First-principles data

Calculations on the gas-phase reaction Ti(NMe2)3(O2CH) → Ti(NMe2)3 + O2CH with ωB97M(2)//PBE0-D3(BJ) (remark: not checked against measurements) yield a bond dissociation enthalpy at 298 K of 502.6 kJ/mol.

Calculations on the gas-phase reaction WCl5Br → WCl5 + Br with r2SCAN-D4//PBE0-D3(BJ) (remark: spin-orbit coupling is treated only roughly) yield a bond dissociation enthalpy at 298 K of 174.7 kJ/mol.

Calculations on the gas-phase reaction GeF4(AsH3) → GeF4 + AsH3 with CCSD(T)//PBE0-D3(BJ) (remark: not checked against measurements; a ligand is only loosely held) yield a bond dissociation enthalpy at 298 K of 4.5 kJ/mol.

Calculations on the gas-phase reaction Bi(NMe2)3 → Bi(NMe2)2 + NMe2 with PBE0-D3(BJ) (remark: not checked against measurements) yield a bond dissociation enthalpy at 298 K of 179.0 kJ/mol and a reaction entropy at 298 K and 1 bar of 202 J/(mol K).

With CCSD(T)//PBE0-D3(BJ), we obtain for the gas-phase reaction CuCp(PEt3) → CuCp + PEt3 a bond dissociation enthalpy at 298 K of 244.9 kJ/mol.

Calculations on the gas-phase reaction CoCl2(NCMe) → CoCl2 + MeCN (NCMe: acetonitrile) with ωB97M-V//PBE0-D3(BJ) (remark: this method missed its lab check) yield a bond dissociation enthalpy at 298 K of 75.1 kJ/mol, a Gibbs energy of reaction at 298 K and 1 bar of 45 kJ/mol, a Gibbs energy of reaction at 500 K and 1 bar of 22 kJ/mol and a Gibbs energy of reaction at 700 K and 1 bar of -2 kJ/mol.

Calculations on the gas-phase reaction AsCl2(NCO) → AsCl2 + NCO with r2SCAN-D4//PBE0-D3(BJ) (remark: not checked against measurements) yield a bond dissociation enthalpy at 298 K of 304.9 kJ/mol.

With ωB97M(2)//PBE0-D3(BJ), we obtain for the gas-phase reaction TaF3(OH)2 → TaF2(OH)2 + F a bond dissociation enthalpy at 298 K of 586.0 kJ/mol.

Calculations on the gas-phase reaction SbH2(nPr) → SbH2 + nPr with CCSD(T)//PBE0-D3(BJ) yield a bond dissociation enthalpy at 298 K of 230.2 kJ/mol.

Calculations on the gas-phase reaction AlMe(NH2)2 → AlMe(NH2) + NH2 with r2SCAN-D4//PBE0-D3(BJ) (remark: not checked against measurements) yield a bond dissociation enthalpy at 298 K of 425.7 kJ/mol.

Calculations on the gas-phase reaction MoO(OMe)4 → MoO(OMe)3 + OMe with ωB97M-V//PBE0-D3(BJ) (remark: not checked against measurements; unsure, as CCSD(T) disagrees) yield a bond dissociation enthalpy at 298 K of 256.4 kJ/mol, a Gibbs energy of reaction at 298 K and 1 bar of 195 kJ/mol, a Gibbs energy of reaction at 500 K and 1 bar of 154 kJ/mol and a Gibbs energy of reaction at 700 K and 1 bar of 114 kJ/mol.

Calculations on the gas-phase reaction TaH3 → TaH2 + H with ωB97M-V//PBE0-D3(BJ) (remark: not checked against measurements; spin-orbit coupling is treated only roughly) yield a bond dissociation enthalpy at 298 K of 313.1 kJ/mol, a Gibbs energy of reaction at 298 K and 1 bar of 281 kJ/mol, a Gibbs energy of reaction at 500 K and 1 bar of 258 kJ/mol and a Gibbs energy of reaction at 700 K and 1 bar of 235 kJ/mol.